Computed values

Crystal, Symmetry, Theory, Result
Ca2S4SnSr, "P2/m, No. 10", r2SCAN+rVV10, electron effective mass along [010] 0.36 m_0; electron effective mass along an axis tilted 2 degrees from [101] 0.39 m_0; electron effective mass along an axis tilted 2 degrees from [10−1] 1.1 m_0
GaGe4Ni2Y4, "C2/m, No. 12", r2SCAN meta-GGA, CIE L* 77; a* value -1; yellowness (b*) 4; C* 4
TaO(AsO4), P4/n, r2SCAN meta-GGA, "computed smallest direct band-gap energy Eg,dir 4.43 eV; computed E_gap with SO coupling 4.13 eV"
La3YTe6, R-3, r2SCAN+rVV10, energy above the convex hull 103 meV/atom; crystal binding energy relative to isolated atoms 4.94 eV per atom; calculated density 5.70 g/cm³; E_form (SOC) -1.728 eV per atom